Simulation summary

crystal & space group & system & theory & remark & result \\
\hline
tetragonal yttrium oxytelluride & I4/mmm, No. 139 & +2% biaxial strain parallel to (110), zero out-of-plane strain & DFT-PBEsol & - & static dielectric constant 29 \\
orthorhombic Ni$_{3}$Zn$_{3}$Ga$_{2}$ & Pmmm, No. 47 & - & PBEsol+DMFT & - & computed band gap 0.0 eV \\
orthorhombic ordered K$_{0.2}$Na$_{0.8}$Br & Immm, No. 71 & - & AM05 & - & formation energy -1.6 eV/atom \\
rhombohedral InAlO$_{3}$ & R3c, No. 161 & -1.5% biaxial strain parallel to (0001), zero out-of-plane strain & DFT-HSE06 & - & mean electron effective mass 0.33 m_e \\
hexagonal AgCu$_{5}$ & P$\bar{6}$2m, No. 189 & - & PET-MAD-S 1.6 (machine-learned potential) & - & lowest optical phonon at the zone centre (negative if imaginary) 106.7 cm⁻¹ \\
C5H10CdN4O4S2 & P212121 & at 6 GPa & r2SCAN+D3(BJ) & - & longest distance from C to its first shell of neighbours 1.322 Å; change in volume -15.93 % \\
trigonal Pd$_{3}$Nb$_{2}$S$_{8}$ & P$\bar{3}$m1, No. 164 & - & HSE06+D3(BJ) & - & computed band gap 1.9 eV \\
trigonal ordered Hg$_{0.25}$Zn$_{0.75}$S & P3m1, No. 156 & +1% isotropic strain within the (0001) plane & DFT-r2SCAN & - & hole mass (harmonic mean over directions) 0.485 m_e; energy relative to the unstrained cell 1.665 meV/atom; mean in-plane stress, positive in tension 1.252 GPa \\
rhombohedral CrRuIrGa & R3m, No. 160 & +2% uniaxial deformation along [1$\bar{1}$00] & HSEsol & - & net magnetic moment 0.0 μB/atom \\
tetragonal Ba$_{5}$In & P4/mmm, No. 123 & - & DFT-r2SCAN & - & elastic constant C33 12.26 GPa; elastic constant C44 6.71 GPa; Poisson's ratio (Hill average) 0.284; longitudinal speed of sound in a polycrystal 2.118 km/s; transverse speed of sound in a polycrystal 1.164 km/s; elastic Debye temperature 100.4 K \\
Cr2BiTe6 & P-31m & spins alternating (11-20) planes & DFT (LDA) & - & density of states within about 0.4 eV of the Fermi level 0.583 states/eV per atom; largest spin moment on one atom 2.825 μB \\
fcc Rn & - & face-centered cubic starting structure & BEEF-vdW & - & bulk modulus 3 GPa \\
CSe2 & P42/mnm & - & r2SCAN+D3(BJ) & doubtful & mean electron effective mass 1.13 m_e \\
monoclinic Y$_{2}$NiZn & P2$_{1}$/m, No. 11 & -0.8% uniaxial deformation along [001] & DFT-PBEsol & - & density of states within about 0.2 eV of the Fermi level 0.827 states/eV per atom; energy relative to the unstrained cell 0.145 meV/atom; uniaxial stress, positive in tension -0.233 GPa \\
Ni2Cu2InSn & P-6m2 & - & DFT-PBEsol & - & formation energy -0.1 eV/atom \\
cubic Li$_{2}$ZnSi & F$\bar{4}$3m, No. 216 & - & PET-OMAD-S (machine-learned potential) & - & lowest optical phonon at the zone centre (negative if imaginary) 217.4 cm⁻¹ \\
Zr2TiCo2Si3 & Cmc21 & -1% biaxial strain in the (001) plane & WC & - & density of states within about 0.4 eV of the Fermi level 0.779 states/eV per atom \\
Sc2Ni4AlSi3 & P-4m2 & - & WC & - & computed band gap 0.0 eV \\
Li2FeGaF7 & Imma & - & DFT-r2SCAN & - & net magnetic moment 0.0 μB/atom \\
trigonal NaLiZrF$_{6}$ & P312, No. 149 & - & DFT-HSE06 & - & computed smallest direct gap 9.188 eV \\
tetragonal HfMn$_{2}$As$_{2}$ & I4/mmm, No. 139 & +1% isotropic strain within the (110) plane & DFT-HSE06 & doubtful: the run may have ended in a false, metastable or unconverged electronic or spin state & density of states within about 0.2 eV of the Fermi level 0.443 states/eV per atom; energy relative to the unstrained cell 1.402 meV/atom; mean in-plane stress, positive in tension 0.563 GPa \\
hexagonal EuGe$_{3}$ & P6$_{3}$/mmc, No. 194 & - & LDA (VWN) & - & net magnetic moment 1.7 μB/atom \\
hexagonal IrGe & P6$_{3}$/mmc, No. 194 & - & DFT-HSE06 & - & density of states within about 0.2 eV of the Fermi level 0.290 states/eV per atom; mean Fermi velocity 9.850 10⁵ m/s; shear modulus (Hill average) 76.49 GPa; Young's modulus (Hill average) 205.0 GPa; energy relative to the Pnma structure 81.41 meV/atom; Poisson's ratio (Hill average) 0.340 \\
Ga2S2Se & R-3m & on the lattice of Sc2S2Se & HSE06+D3(BJ) & - & computed smallest direct gap 0.987 eV \\
trigonal ordered Cs$_{0.5}$K$_{0.5}$GeSb & P3m1, No. 156 & using the CsKGe$_{2}$As$_{2}$ cell parameters & DFT-PBEsol & - & onset of strong absorption (10 per μm) 1.710 eV; reflectance at 589 nm 44.72 %; refractive index at 589 nm 4.813; extinction coefficient at 589 nm 1.016; refractive index at 193 nm 0.962; extinction coefficient at 193 nm 1.889 \\
tetragonal Ca$_{2}$Ni$_{2}$O$_{5}$ & P4/mmm, No. 123 & +3.6% isotropic strain within the (110) plane & PET-OMAD-S (machine-learned potential) & - & volume 11 Å³/atom \\
monoclinic ordered ZnS$_{0.5}$Se$_{0.25}$Te$_{0.25}$ & Pm, No. 6 & - & DFT-PBEsol & - & hole mass (harmonic mean over directions) 0.276 m_e \\
tetragonal TaPd$_{6}$Zn & P4/mmm, No. 123 & at 6 GPa & DFT-PBEsol & - & volume 14 Å³/atom \\
orthorhombic BrI & Cmcm, No. 63 & -2% isotropic strain within the (001) plane & r2SCAN+D3(BJ) & - & mean electron effective mass 0.73 m_e \\
monoclinic Cd$_{4}$Hg$_{2}$SeTe$_{5}$ & Cm, No. 8 & at 1 GPa & PET-OMat-S (machine-learned potential) & - & volume 35 Å³/atom \\
monoclinic In$_{5}$GaP$_{4}$Sb$_{2}$ & Cm, No. 8 & -1.6% isotropic strain within the (001) plane & DFT-r2SCAN & - & energy relative to the unstrained cell 4.760 meV/atom; mean in-plane stress, positive in tension -1.735 GPa \\
Ti3Co2PtSi3 & Cm & +3% uniaxial strain along [001] & DFT-r2SCAN & - & lattice constant a 13.05 Å; lattice constant b 3.820 Å; lattice constant c 5.522 Å; density 6.667 g/cm³; mean distance to the nearest neighbour 2.357 Å; shortest distance from Pt to its first shell of neighbours 2.453 Å \\